r²SCAN+rVV10 gives the Y-Bi compound Y₂Bi (I4/mmm) (remark: metallic, and in good metals electrons carry most of the heat) a B/G of 1.69, a longitudinal speed of sound of 3.70 km/s, a vt of 2.13 km/s, a Debye-averaged speed of sound of 2.37 km/s, a Debye characteristic temperature of 228 K and a κ_min of 0.47 W/(m·K).

r²SCAN gives La3Cu3Au2 (Cmcm) an average QTAIM atomic volume of La of 23.6 Å³, an average QTAIM atomic volume of Cu of 20.5 Å³ and an average QTAIM atomic volume of Au of 27.3 Å³.

r²SCAN gives the Pt-Cu compound Pt₃Cu₈ (C2/m) a Drude plasma energy ħΩ_p of 5.40 eV, a root-mean-square Fermi velocity of 6.73 ×10⁵ m/s, a ρλ of 12.2 ×10⁻¹⁶ Ω m², a minimum plasma frequency of 4.85 eV, a ħω_p (max) of 6.00 eV and a ρ0λ along the best axis of 10.3 ×10⁻¹⁶ Ω m².

r²SCAN gives the Ba-Sc-Zn-Sn compound Ba₂ScZn₃Sn₄ (P4̄m2) an interband imaginary permittivity ε″ at 3 eV of 17 and an interband imaginary permittivity ε″ at 5 eV of 5.4.